Computed values

A neutral vacant zirconium site (VZr) in ZrN [#225] (Δμ_Zr = 0 relative to the pure element) was studied in r2SCAN (remark: not checked against measurements), where its ΔE_f equals 2.49 eV.

A neutral vacant zirconium site (VZr) in ZrSi2 [#63] (Δμ_Zr = 0 relative to the pure element) was studied in r2SCAN (remark: not checked against measurements), where its ΔE_f equals 3.66 eV.